Computed values

Formula; Space group; Theory; Calculated min. direct gap [eV]; Calculated band gap with SOC [eV]; Calculated direct band gap with SOC [eV]
Pb₂MgCl₆; P4₂/mnm; HSE06; 4.60; 3.88; 3.93